Computed values

InGaAl2O6 (space group Cm), 1/1 superlattice by SevenNet-0 (machine-learned potential) => Hill shear modulus 64.32 GPa, isotropic Young's modulus in the Voigt–Reuss–Hill (VRH) scheme 168.9 GPa, highest zone-center phonon frequency of the computed cell 751.7 cm⁻¹, VRH Poisson's ratio 0.313, isotropic aggregate VP 6.902 km/s, shear sound speed (polycrystalline) 3.598 km/s
Cd4S2TeSe (space group P-4m2), 1/1 superlattice by PBEsol => Hill shear modulus 15.36 GPa, isotropic Young's modulus in the Voigt–Reuss–Hill (VRH) scheme 42.01 GPa, elastic tensor component C11 80.70 GPa, elastic tensor component C12 32.57 GPa, elastic tensor component C13 46.51 GPa, elastic tensor component C33 63.21 GPa
YAl2SiGe (space group P-3m1), 2 + 2 superlattice by PET-OMat-S (machine-learned potential) => Hill shear modulus 40.43 GPa, isotropic Young's modulus in the Voigt–Reuss–Hill (VRH) scheme 102.0 GPa, elastic tensor component C11 119.5 GPa, elastic tensor component C12 43.28 GPa, elastic tensor component C13 50.50 GPa, elastic tensor component C33 114.9 GPa
Ta2MoWCN (space group Pm), 1/1 superlattice by PET-MAD-S 1.6 (machine-learned potential) => Hill shear modulus 93.77 GPa, isotropic Young's modulus in the Voigt–Reuss–Hill (VRH) scheme 252.3 GPa, highest zone-center phonon frequency of the computed cell 654.4 cm⁻¹, VRH Poisson's ratio 0.345, isotropic aggregate VP 5.267 km/s, shear sound speed (polycrystalline) 2.560 km/s